Calculated properties

beta-Ga2O3 in C2/m, Be on Ga's site next to Zn on Ga's site, in its lowest form at each charge by DD-r2SCAN (remark: not checked against measurements) => relaxation volume at charge -1, Fermi level at the top of the valence band -2.9 Å^3, defect relaxation volume in charge state -1 at EF = E_CBM -10.1 Å^3
MgF2(110) facet, ligand transfer F* + SiCl(CH3)3 → Cl* + SiF(CH3)3, which hands Cl to a top Mg atom (originally bonded to 5 F), 1.58 nm² cell by rev-vdW-DF2//r2SCAN+rVV10 (remark: not checked against measurements) => energy of the most stable bound state found, relative to the separated reactants -1.15 eV
HI(ads) + O(ads) → OH(ads) + I(ads) on Co/Si-terminated CoSi2(110) by RPBE//rev-vdW-DF2 (remark: not checked against measurements) => reaction energy for separately adsorbed reactants and products -0.55 eV
transition state for gas-phase ligand exchange between Co(CH2CHCH2)(CO)3 and BCl3 to give CoCl(CO)3 and BCl2CH2CHCH2, singlet path, step 1 of 2 by ωB97X-D3(BJ) => imaginary frequency ν‡ (absolute value) 117 cm⁻¹, net charge of the first reactant fragment from Hirshfeld population analysis 0.53 e
As1 Ga1, complex formed by an As vacancy and a Sn dopant on a Ga site, net spin 0 μB at charge +2 and 1 μB at charge +1 by HSE06 hybrid DFT (remark: one charge is never the lowest (negative U); such values missed their lab check) => structural relaxation energy of the q = +2 state from the atomic positions of the q = +1 state 0.35 eV, Huang–Rhys factor on the q = +2 potential energy surface, starting from the q = +1 structure 31, accepting-mode phonon energy ħΩ for charge state +2, along the +2/+1 configuration coordinate 11 meV, structural relaxation energy of the q = +1 state from the atomic positions of the q = +2 state 0.46 eV, Huang–Rhys factor on the q = +1 potential energy surface, starting from the q = +2 structure 36, accepting-mode phonon energy ħΩ for charge state +1, along the +2/+1 configuration coordinate 13 meV
1 ML H(fcc)/Ru(0001), surface Ru atom (bonded to H and 12 Ru; 2.1 Å below the adsorbate-free surface's top heavy atom; one of 3 alike) beside intact adsorbed SiH2(NHtBu)2, coverage 0.63 per nm² by PBEsol ΔSCF on r2SCAN+rVV10 geometries (remark: its lab check passed, but had no case like this; at best metastable, as a reacted form is lower) => BE(Ru 3d5/2) relative to the Fermi edge with single-line experimental calibration 280.02 eV, Ru 3d5/2 binding energy shift relative to the substrate peak 0.03 eV
an O vacancy near the interface of HfSiO4 on Si(001), 0.4 Å into the amorphous HfSiO4 from interface 1, the upper (001) face of Si against HfSiO4, total charge +2, reaction: H in the O vacancy + H on a nearby anion → the vacancy + H2 by HSE06 + transition-state theory with a kT/h prefactor (remark: one path at one site in one model; not checked against measurements) => log10(k_rev/s⁻¹) with zero-point energy correction at 125 °C 4.9, log10(k_rev/s⁻¹) with zero-point energy correction at 400 °C 8.4
HfZrO4 in Pc, W on Hf's site next to a vacancy of O, polar orthorhombic phase, Hf and Zr in alternate (001) planes, charge -1, spin 1/2, on the O site with 1 Hf and 2 Zr at a mean 2.11 Å, about C1 symmetry, nucleus: Zr with 7 O at 2.03 to 2.32 Å, 3.44 Å from the atom with the most spin by DD-PBE0 on HSE06 geometries (remark: hardly checked against measurements for such a metal; this charge is never the stable one; the ground state is unsure; the isotropic part lacks core polarization) => b(⁹¹Zr) (axial hf coupling, A∥ = a + 2b) 0.37 MHz
initially bare 4H-SiC(11-20) after adsorption of 22.4 H per nm², removal of one surface atom as CH4(g), 1.07 nm² cell by RPBE//r2SCAN+rVV10 (remark: not checked against measurements; a rebuilt layer, which a real surface needn't reach; an upper bound) => lowest removal energy found among the sites, with any ligands supplied by the surface 2.21 eV
amorphous In-Ga-Zn-O (In:Ga:Zn = 2:1:3), O atom (bonded to 2 In and 1 Zn at 1.94 to 2.15 Å), defect-free, quenched sample 3 by r2SCAN meta-GGA (remark: such values missed their lab check; a learned potential made the glass; the sign means little, as η is near 1) => C_Q (e²qQ/h) of ¹⁷O 2.51 MHz, electric-field-gradient (EFG) asymmetry η 0.90
As1 Nb1 in I41md, suspended (112)-oriented film, 1.13 nm in thickness,, 10 atomic layers, unlike faces with the top one Nb-terminated, with 3.2 F atoms/nm² adsorbed in an ordered layer on the top face, 300 K, current along [11-1] by PBEsol on rescaled r2SCAN geometries (remark: not checked against measurements; functionals differ widely on its moments) => ballistic conductance divided by width (Gb/W) 3.02 G₀/nm, Sharvin conductance per unit area 0.208 ×10¹⁵ S/m², bulk-normalized ballistic conductance per area 6.40, CRTA conductivity divided by the bulk value at identical τ 3.68, fraction of the adsorbate-free film's ballistic conductance along the same lattice direction 1.07
gaseous TeH(NMe2), name: (dimethylamido)hydridotellurium by B2GP-PLYP-D3(BJ)//ωB97X-D3(BJ) (remark: not checked against measurements; the ion is at best metastable) => IE_ad 7.45 eV